Computed values

Calculations on Ca2La2Rh in P4/mmm with r2SCAN meta-GGA yield a color coordinate L* of 79, a CIELAB a* of 3, a yellowness (b*) of 9 and a C* of 10.
Calculations on Au3Ca2Ge4Pt in P-4m2 with r2SCAN meta-GGA yield a color coordinate L* of 77, a CIELAB a* of 6, a yellowness (b*) of 10 and a C* of 12.
With r2SCAN meta-GGA, we obtain for MnPt6Ti in P4/mmm a color coordinate L* of 84, a CIELAB a* of -2, a yellowness (b*) of 0.00 and a C* of 2.
Calculations on Mg3Sr4Zn2 in C2/m with r2SCAN meta-GGA yield a color coordinate L* of 86, a CIELAB a* of 0.00, a yellowness (b*) of 6 and a C* of 6.
Calculations on In2IrY8 in C2/m with r2SCAN meta-GGA yield a color coordinate L* of 77, a CIELAB a* of 1, a yellowness (b*) of 7 and a C* of 7.
With r2SCAN meta-GGA, we obtain for CoGa3 in P42/mnm a color coordinate L* of 75, a CIELAB a* of 0.00, a yellowness (b*) of -3 and a C* of 3.
With r2SCAN meta-GGA, we obtain for Ni3ZnSi2 in P6/mmm a color coordinate L* of 82, a CIELAB a* of 0.00, a yellowness (b*) of 13 and a C* of 13.
With r2SCAN meta-GGA, we obtain for CV3 in Cmcm a color coordinate L* of 79, a CIELAB a* of 0.00, a yellowness (b*) of 0.00 and a C* of 0.00.
Calculations on Hf2ZnGe2 in C2/m with r2SCAN meta-GGA yield a color coordinate L* of 77, a CIELAB a* of 0.00, a yellowness (b*) of 3 and a C* of 3.
With r2SCAN meta-GGA, we obtain for V4Cr3Ir in P4/mmm a color coordinate L* of 81, a CIELAB a* of -1, a yellowness (b*) of -2 and a C* of 2.
With r2SCAN meta-GGA, we obtain for PuPd5 in Cmmm a color coordinate L* of 77, a CIELAB a* of 2, a yellowness (b*) of 0.00 and a C* of 2.
Calculations on Ta5Nb5Ir2 in C2/m with r2SCAN meta-GGA yield a color coordinate L* of 82, a CIELAB a* of 1, a yellowness (b*) of 3 and a C* of 4.
With r2SCAN meta-GGA, we obtain for CrRh5Zn2 in I4/mmm a color coordinate L* of 87, a CIELAB a* of 0.00, a yellowness (b*) of 0.00 and a C* of 0.00.
Calculations on La4SSe2Sn in Imma with r2SCAN+rVV10 yield a color coordinate L* of 63, a CIELAB a* of 0.00, a yellowness (b*) of 5 and a C* of 5.
Calculations on Hf4N3P in P63/mmc with r2SCAN meta-GGA yield a color coordinate L* of 89, a CIELAB a* of -6, a yellowness (b*) of 9 and a C* of 11.
Calculations on MoRh5Zr6 in Cmmm with r2SCAN meta-GGA yield a color coordinate L* of 77, a CIELAB a* of 1, a yellowness (b*) of 6 and a C* of 6.